Hf3Ti2C2N3 [Imm2], (010) surface, 6.7 Å film by PET-OMat-S (machine-learned potential) => γ_surf 1.29 J/m^2
Ba₂Se₃ [P1̄, triclinic], (010) face, 19.6 Å thick by PET-OMat-S+D3(BJ) (machine-learned potential) => γ_surf 0.56 J/m^2